First-principles data

SbTe5 [No. 10], In_{Sb} center, 1 of 4 replaced by r2SCAN meta-GGA → a 5.754 Å, length of lattice vector b 4.272 Å, lattice parameter c 8.138 Å, average distance from the dopant site to its 6 nearest neighbors 3.059 Å, ΔV_atom/V_atom -0.746 %
NaFeF3 [Pnma], (100) surface, 11.3 Å film by r2SCAN meta-GGA → γ_surf 0.56 J m⁻²
AgCu6In [No. 187], Fe_{Cu} center (site 1 of 2), 1 of 18 replaced by SevenNet-l3i5 (machine-learned potential) → substitution energy E_sub 0.59 eV
CaF2 [No. 136] by HSE06+BSE → RI at 589 nm (incl. excitons) 1.462; vs measured: CaF2 (Fm-3m): refractive index = 1.4 (average value)
Yb4Bi3 [No. 220], Xe_{i}^0 center, 28 atoms/cell by DFT (PBEsol) (remark: doubtful) → density of states within about 0.4 eV of the Fermi energy 7.261 states/eV per atom
Ta3CrAl2C2 [No. 156], Ta_{Cr}^0 center, 32 atoms/cell by DFT (PBEsol) → density of states within about 0.4 eV of the Fermi energy 0.436 states/eV per atom
Ti2PdZn [No. 139] by PET-MAD-S 1.6 (machine-learned potential) → Hill shear modulus 41.40 GPa, Young's modulus (Voigt–Reuss–Hill average) 112.1 GPa, single-crystal elastic constant C11 155.6 GPa, single-crystal elastic constant C12 97.69 GPa, single-crystal elastic constant C13 119.4 GPa, single-crystal elastic constant C33 184.0 GPa
Zr6CoSn2 [No. 189], Co_{Zr}^0 center (14-fold site), 27 atoms/cell by HSE06 hybrid DFT (remark: doubtful: the cells may be in different spin or electronic states, so their differences needn't come from the stated change) → density of states within about 0.4 eV of the Fermi energy 0.638 states/eV per atom
CaRhIrSn2 [P4/nmm], (100) surface, 8.8 Å film by r²SCAN+rVV10 → work function 4.16 eV
Mo2P3As [No. 8] by DFT-LDA (remark: doubtful: it includes the strain energy of another functional's geometry) → heat of formation -0.52 eV/atom
W2RuSe4 [No. 2], Br_{Se} center (site 3 of 4), 1 of 16 replaced by DFT (PBEsol) → substitution energy E_sub 0.54 eV
Fe4Pd4Ni [No. 139], (001) surface, 7.2 Å slab by HISS → largest atomic spin magnetic moment 3.476 μ_B
MnFe3Co3 [R3m], (11-20) surface, 4.9 Å film by DFT (PBEsol) (remark: doubtful) → average distance from each atom to its closest neighbor 2.335 Å, z_max − z_min of the slab's atomic positions 3.900 Å, closest atom–atom distance 2.264 Å
CaSb2F12 [No. 5] by r²SCAN+D4 → average volume per atom 14.5 Å³/atom
CaScPt2Ga2 [No. 164], Hf_{Sc} center, 1 of 6 replaced by HSE06 hybrid DFT → density of states within about 0.4 eV of the Fermi energy 0.458 states/eV per atom
TaVPd6 [P4/mmm] by DFT (PBEsol) → a 5.496 Å, lattice parameter c 3.877 Å
Co4Pt2Cu [No. 166], (11-20) surface, 5.2 Å slab by DFT (PBEsol) → computed bandgap 0.00 eV
Cu3Si [No. 59], Ag_{Cu} center (site 1 of 2), 1 of 24 replaced by HSE06 hybrid DFT → density of states within about 0.4 eV of the Fermi energy 0.213 states/eV per atom
BaMg6Zn4 [P-6m2], Sn substituting for Zn (8-fold site), 1 in 12 by r2SCAN meta-GGA → a 7.837 Å, lattice parameter c 4.560 Å, average distance from the dopant site to its 8 nearest neighbors 2.953 Å, ΔV_atom/V_atom 1.383 %
Ti3TaIn2C2 [P3m1], W substituting for Ta, 1 in 4 by r2SCAN meta-GGA → substitution energy E_sub 1.01 eV
Zr12In2BiSb [No. 202] by optPBE-vdW (remark: doubtful: it includes the strain energy of another functional's geometry) → heat of formation -0.26 eV/atom
Mg3Cd2Zn3S8 [Pm], neutral Mg-on-Cd antisite (site 2 of 2), 32-atom cell by r2SCAN meta-GGA → mean outward relaxation of the nearest neighbours around the defect -0.077 Å, maximum displacement of a host atom from its unrelaxed position 0.096 Å
Ba2Ga3Sn5 [No. 21], Al_{Sn} center (site 1 of 4), 1 of 15 replaced by PET-MAD-S 1.6 (machine-learned potential) → substitution energy E_sub 0.12 eV
Co5Pt4, thin film exposing the (110) face, t_film ≈ 11 Å, surface ∥ parent {100}_cubic, outermost Co → Cu by DFT (PBEsol) → total magnetic moment per atom 0.99 μB/atom
Ti2RhN [No. 166] by r2SCAN meta-GGA → a 2.940 Å, lattice parameter c 19.72 Å
Mo2Co5Rh [No. 38] by DFT (PBEsol) → total magnetic moment per atom 0.20 μB/atom
Pd6Ge2Sb [P-62m] by optB88-vdW (remark: doubtful: it includes the strain energy of another functional's geometry) → heat of formation -0.33 eV/atom
SrNi2Si [Pmmn] by r2SCAN meta-GGA → computed bandgap 0.00 eV
BaCu2Si [No. 166], Si_{Cu}^0 center, 32 atoms/cell by r2SCAN meta-GGA → mean outward relaxation of the nearest neighbours around the defect 0.001 Å, maximum displacement of a host atom from its unrelaxed position 0.199 Å
ScHfZr2 [Pnma], (001) surface, 6.4 Å film by HSE06 hybrid DFT → computed bandgap 0.00 eV
MnNi4Ge [No. 12], (100) surface, 3.7 Å slab by HSE06 hybrid DFT → spin polarization around the Fermi energy -21.14 %, largest atomic spin magnetic moment 3.952 μ_B
Ag8Al [I4/mmm], (100) surface, 4.3 Å film by r²SCAN+D4 (remark: doubtful: it includes the strain energy of another functional's geometry) → γ_surf 1.28 J m⁻²